Simulation summary

r2SCAN with spin-orbit coupling run on BaPtSe3 (space group P63/mmc) finished: inversion energy by r2SCAN (negative if inverted) = 0.56 eV
Boltzmann equation in the hybrid HSE06 run on Sc2SnS5 (space group No. 12), temperature: 300 finished: mean lattice thermal conductivity at 300 K by the Boltzmann equation in HSE06 = 4.69 W/(m K), lattice thermal conductivity in its worst direction at 300 K by the Boltzmann equation in HSE06 = 1.91 W/(m K), ratio of the best direction's lattice thermal conductivity to the worst's at 300 K by the Boltzmann equation in HSE06 = 4.33, mean width of the phonons, as a share of their frequency, at 300 K by the Boltzmann equation in HSE06 = 2.14 %, share of the lattice thermal conductivity that is tunnelling between modes at 300 K by the Boltzmann equation in HSE06 = 4.06 %
r2SCAN run on La4HfTiNb2O6N6 (space group No. 1) finished: volume = 13.3 Å³ per atom
r2SCAN+rVV10 run on HgGa2S2 (space group R-3m) finished: bulk modulus = 30 GPa
r2SCAN+rVV10 run on Hg3Se2S (space group No. 5) finished: density = 8.63 g/cm³, energy above competing phases = 4 meV/atom, cohesive energy = 2.03 eV/atom
r2SCAN+rVV10 run on Au3TaSe4 (space group No. 215) finished: density = 8.31 g/cm³, energy above competing phases = 112 meV/atom, cohesive energy = 4.11 eV/atom
HSE06 run on TlCdSbS3 (space group Pmn21) finished: calculated band gap = 2.38 eV
r2SCAN run on Sr3LaTi4N8 (space group No. 99) finished: calculated band gap = 0.00 eV
r2SCAN run on NiPt2In6 (space group I4/mmm) finished: shear modulus = 34 GPa, Young's modulus = 91 GPa
B3LYP, of the electrons alone, at long wavelengths run on Sc2SnO4 (space group No. 62) finished: birefringence = 0.189, refractive index = 2.273
r2SCAN run on La3Cu3BiSb3 (space group No. 161) finished: density = 8.00 g/cm³, energy above competing phases = 15 meV/atom, cohesive energy = 4.24 eV/atom
r2SCAN run on YCo4B (space group No. 191) (remark: the magnetic order is undecided) finished: net magnetic moment = 0.75 μB per atom [expt.: saturation moment per atom = 0.442 μB (CeCo4B type, 4.2 K)]